## orthorhombic CaMg28ZnCr2O32 (Fmmm, No. 69)
HSE06 results
calculated band gap: 2.59 eV

## tetragonal LiCu8Al27As18Se18 (P-4m2, No. 115), (001)-oriented surface
r2SCAN results
ionization potential: 5.22 eV

## cubic Y4MgGa12 (Im-3m, No. 229)
r²SCAN+rVV10 results
shear modulus: 37 GPa
Young's modulus: 96 GPa

## trigonal barium tetragermanate (BaGe4O9) (P321, No. 150)
r2SCAN results
binding energy of a hydrogen-like donor: 70.8 meV
orbital radius of a hydrogen-like donor: 10.0 Å
static permittivity that screens a point charge: 10.5

## triclinic Rb7Na4CaCe4F24 (P1, No. 1)
r²SCAN+U results
remark: the magnetic order is undecided
largest atomic moment: 0.96 μB
magnetisation: 0.08 T
lead of parallel spins over the best other order: 0.0 meV per magnetic atom

## Nb5Se2 (I4/mmm)
r²SCAN+D4 results
density: 7.76 g/cm³
energy above competing phases: 12 meV/atom
states at Fermi level: 0.63 per eV per atom

## hexagonal Ba3SnN (P6_3/mmc, No. 194)
r2SCAN results
density: 5.21 g/cm³
energy above competing phases: 12 meV/atom
cohesive energy: 3.55 eV/atom
states at Fermi level: 0.62 per eV per atom

## cubic Pd12Au3Sb (Im-3m, No. 229)
r2SCAN results
shear modulus: 37 GPa
Young's modulus: 103 GPa

## triclinic Cr7(PO4)6 (P-1, No. 2)
r²SCAN+U results
magnetic moment: 0.00 μB/atom

## TaFe2B2 (I4/mmm)
r2SCAN results
formation energy: -0.45 eV/atom

## orthorhombic InAsSe (Pnma, No. 62)
HSE06 results
calculated least direct gap: 1.27 eV
calculated band gap with spin-orbit coupling: 1.24 eV

## orthorhombic SrCa2CdO4 (Cmmm, No. 65)
r²SCAN+rVV10 results
volume: 14.2 Å³/atom